Computed values

AlAuV4C2 (space group P-6m2, #187), neutral gold-on-aluminum antisite (Au_Al), 32-atom cell, from the pure elements by r2SCAN+SOC (remark: doubtful: it includes the strain energy of another functional's geometry) => ΔE_f 0.34 eV
Ca3Sr3As4P2 (space group P-62m, #189), neutral strontium vacancy (V_Sr), 36-atom cell, from the pure elements by DFT-r2SCAN => ΔE_f 4.52 eV
InPd9Mg2 (space group P4/mmm, #123), neutral magnesium-on-palladium antisite (Mg_Pd) (site 3 of 4), 24-atom cell, from the pure elements by DFT-HSE06 (remark: doubtful: it includes the strain energy of another functional's geometry) => ΔE_f -1.18 eV
AgAu5Sb (space group P4/mmm, #123), neutral gold-on-silver antisite (Au_Ag), 28-atom cell, from the pure elements by r2SCAN+SOC (remark: doubtful: it includes the strain energy of another functional's geometry) => ΔE_f 0.18 eV
GaCuPt2 (space group I4/mmm, #139), neutral platinum vacancy (V_Pt), 32-atom cell, from the pure elements by PET-MAD-S 1.6 (machine-learned potential) => ΔE_f 1.52 eV
Cu5Au (space group P-62m, #189), neutral copper vacancy (V_Cu) (next to 2 Au and 10 Cu), 36-atom cell, Cu-rich by optB88-vdW (remark: doubtful: it includes the strain energy of another functional's geometry) => ΔE_f 0.56 eV
Hf6N5 (space group C2/m, #12), neutral hafnium self-interstitial (Hf_i), 33-atom cell, N-rich by DFT-r2SCAN => ΔE_f 14.36 eV
Sc3CoZn2 (space group P4/mmm), neutral Sc vacancy (next to 4 Co, 6 Sc and 4 Zn), 24-atom cell, from the pure elements by DFT-r2SCAN => ΔE_f 2.83 eV
BiSnBa2O6 (space group Fm-3m, #225), neutral tin-on-bismuth antisite (Sn_Bi), 40-atom cell, from the pure elements by TM (remark: doubtful: it includes the strain energy of another functional's geometry) => ΔE_f -2.28 eV
LaSi2TaO8 (space group I-4, #82), neutral tantalum-on-silicon antisite (Ta_Si) (site 2 of 2), 24-atom cell, from the pure elements by DFT-PBEsol => ΔE_f 1.62 eV
Cu3ScY2 (space group P4/mmm, #123), neutral yttrium vacancy (V_Y), 24-atom cell, from the pure elements by r2SCAN+rVV10 (remark: doubtful) => ΔE_f 2.26 eV
Ga4Al4Se7S (space group P3m1), neutral Al vacancy (site 2 of 4), 48-atom cell, from the pure elements by DFT (LDA) (remark: doubtful: it includes the strain energy of another functional's geometry) => ΔE_f 2.58 eV
Co6FeGe (space group P-6m2, #187), neutral iron-on-cobalt antisite (Fe_Co) (site 1 of 2), 24-atom cell, from the pure elements by DFT-PBEsol => ΔE_f 0.04 eV
NbTaV2O8 (space group Cmm2, #35), neutral niobium-on-vanadium antisite (Nb_V) (site 2 of 2), 24-atom cell, from the pure elements by DFT-r2SCAN (remark: doubtful) => ΔE_f 0.32 eV
VTi2ScO6 (space group R3, #146), neutral scandium vacancy (Vac_Sc), 40-atom cell, from the pure elements by DFT-r2SCAN (remark: doubtful: the reference from which the result counts may be unsound) => ΔE_f 3.15 eV
Al2Cu9Sc (space group C2/m, #12), neutral copper vacancy (V_Cu) (6-fold site), 36-atom cell, from the pure elements by SevenNet-l3i5 (machine-learned potential) => ΔE_f 0.19 eV